non-crystalline TiSi$_2$O$_6$, one Xe atom, at one cell's bottleneck, in a ring of 4 Ti, 4 Si and 8 O atoms, centred 1.49 Å from the nearest atom of the undisturbed glass, closest contact Xe to O 2.76 Å by r2SCAN on r2SCAN+rVV10 geometries (remark: not checked against measurements; a learned potential made the glass; bonds of the glass change; counted from a lower form of the glass) → diffusion energy barrier ΔE$_{diff}$ (top of the easiest pathway through the glass, with the lowest-energy site as zero) 2.44 eV